Calculated properties

| Crystal | System | Functional | Remark | Energy barrier of the proposed pathway from the isolated adsorbed reactants [eV] |
|---|---|---|---|---|
| Ta(NH2)I4* + H* → Ta(NH2)I3* + HI* on the N-terminated ε-TaN(10-11) surface | - | optB88-vdW//rev-vdW-DF2 | the same calculation in rev-vdW-DF2 missed its lab check; close to its periodic image, so may depend on the cell's size; the barrier may be far too high, as the path may not begin at the reactant's lowest pose; no saddle, and the path may rise further | 3.35 |
| the reaction MoBr* + H* → Mo* + HBr* on Mo/N-terminated β-Mo2N(001) | - | r²SCAN+rVV10//rev-vdW-DF2 | the same calculation in rev-vdW-DF2 missed its lab check; the program warned about an electronic state; probably too high; no saddle, and the path may rise further | 2.65 |
| Langmuir–Hinshelwood step Al(CH3)2* + MoCl5* → Al(CH3)2Cl* + MoCl4* on Mo(111) | - | r²SCAN+rVV10//rev-vdW-DF2 | the same calculation in rev-vdW-DF2 missed its lab check; a lower minimum lies just before the saddle; no saddle was found on the path; further bonds break past the saddle; the top lies below the separated reactants or products | -0.16 |
| the reaction HCl* + O* → OH* + Cl* on Co/Si-terminated CoSi(100) | - | r²SCAN+rVV10//rev-vdW-DF2 | the same calculation in rev-vdW-DF2 missed its lab check; the energy of spin polarization is rev-vdW-DF2's; no saddle, as the path falls straight to the products; the slab's lower magnetic state isn't used | 0.15 |
| surface reaction AlI* + H* = Al* + HI* on the Al/Co-terminated (110) facet of CoAl | - | optB88-vdW//rev-vdW-DF2 | the same calculation in rev-vdW-DF2 missed its lab check; no saddle, and the path may rise further; the top lies below the separated reactants or products | 1.90 |
| the reaction NH3* + F* → NH2* + HF* on Si-terminated IrSi(011) (axes b < a < c) | - | optB88-vdW//rev-vdW-DF2 | the same calculation in rev-vdW-DF2 missed its lab check; no saddle was found on the path; the top lies below the separated reactants or products | 1.47 |
| Al(CH3)2* + RhCl3* -> Al(CH3)2Cl* + RhCl2* on Al/Rh-terminated RhAl (110) | - | r²SCAN+rVV10//rev-vdW-DF2 | the same calculation in rev-vdW-DF2 missed its lab check; close to its periodic image, so may depend on the cell's size; no saddle, as the path falls straight to the products; the top lies below the separated reactants or products | -0.22 |
| the reaction IrCl(CO)3* + Zn(C2H5)* → Zn(C2H5)Cl* + Ir(CO)3* on Ir(111) | - | RPBE//rev-vdW-DF2 | no saddle, and the path may rise further; the top lies below the separated reactants or products | -0.07 |
| reaction SiH4* + Cl* → SiH3* + HCl* on Ru/Si-terminated CsCl-type RuSi(110) | - | optB88-vdW//rev-vdW-DF2 | the same calculation in rev-vdW-DF2 missed its lab check; no saddle was found on the path; the top lies below the separated reactants or products | 0.63 |
| the reaction AlH3* + CuI* → AlH3I* + Cu* on Cu(111) | - | RPBE//rev-vdW-DF2 | close to its periodic image, so may depend on the cell's size; the barrier may be too low, as DFT didn't follow the whole path; a lower minimum lies just before the saddle; no saddle was found on the path | 0.35 |
| reaction acac* + HI* → Hacac* + I* on Rh(111) | Hacac: acetylacetone (enol), acac: acetylacetonate | optB88-vdW//rev-vdW-DF2 | the same calculation in rev-vdW-DF2 missed its lab check; no saddle, as the path falls straight to the products; the top lies below the separated reactants or products | -0.06 |
| the reaction RuOF4* + Si(CH3)3* → RuOF3* + SiF(CH3)3* on Ru(0001) | - | r²SCAN+rVV10//rev-vdW-DF2 | the same calculation in rev-vdW-DF2 missed its lab check; no saddle, as the path falls straight to the products; further bonds break past the saddle | 0.27 |
| the reaction Al(CH3CH(CH2)CH3)2* + TiF4* → Al(CH3CH(CH2)CH3)2F* + TiF3* on Al-terminated γ-TiAl(110) | - | rev-vdW-DF2 | this method missed its lab check; no saddle was found on the path | 0.50 |
| TiSi(210) surface step from TiI4* + H* to TiI3* + HI* (reaction on the Si-terminated slab, bulk cell b < c < a) | - | rev-vdW-DF2 | this method missed its lab check; probably too high; no saddle, and the path may rise further | 2.04 |
| reaction ScCp2Cl* + H* → ScCp2* + HCl* on Al/Sc-terminated Al3Sc(111) | - | RPBE//rev-vdW-DF2 | probably too high; no saddle, and the path may rise further | 2.15 |
| surface reaction Ti(NH2)I* + H* ⟶ Ti(NH2)* + HI* on the N/Ti-terminated TiN(100) slab | - | rev-vdW-DF2 | this method missed its lab check; no saddle, and the path may rise further; the top lies below the separated reactants or products | 2.29 |
| surface reaction H2O* + Cl* ⟶ HCl* + OH* on the Al/Ir-terminated IrAl(110) slab | - | r²SCAN+rVV10//rev-vdW-DF2 | the same calculation in rev-vdW-DF2 missed its lab check; no saddle, and the path may rise further | 0.88 |
| HCl + O → OH + Cl (all species adsorbed on Si-terminated PtSi(011), unit cell with b < a < c) | - | optB88-vdW//rev-vdW-DF2 | the same calculation in rev-vdW-DF2 missed its lab check; the surface itself rearranges; no saddle, as the path falls straight to the products; the top lies below the separated reactants or products | -0.25 |
| RuH2* + H* → RuH* + H2* on Al-terminated RuAl(100) | - | optB88-vdW//rev-vdW-DF2 | the same calculation in rev-vdW-DF2 missed its lab check; a stray imaginary mode, so a lower structure may lie near; a lower minimum lies just before the saddle; no saddle was found on the path | 1.27 |
| H2O_ads + O_ads → 2 OH_ads over CoSi2(111) with Si termination | - | optB88-vdW//rev-vdW-DF2 | the same calculation in rev-vdW-DF2 missed its lab check; no saddle, as the path falls straight to the products; the top lies below the separated reactants or products | -0.22 |
| Al(C2H5)3 + TaCl5 → Al(C2H5)3Cl + TaCl4 reaction with all species adsorbed on Al-terminated Al3Ta(110) | - | optB88-vdW//rev-vdW-DF2 | the same calculation in rev-vdW-DF2 missed its lab check; the program warned about an electronic state; close to its periodic image, so may depend on the cell's size; a lower path, on which other bonds change too, may exist; a much lower path may exist; no saddle was found on the path; further bonds break past the saddle | 1.50 |
| Si3H8* + I* → SiH3SiH2SiH2* + HI* on Si-terminated NbSi2(10-12) | - | r²SCAN+rVV10//rev-vdW-DF2 | the same calculation in rev-vdW-DF2 missed its lab check; no saddle was found on the path | 1.56 |
| the reaction WBr* + H* → W* + HBr* on Si-terminated tetragonal WSi2(112) | - | rev-vdW-DF2 | this method missed its lab check; no saddle was found on the path | 2.86 |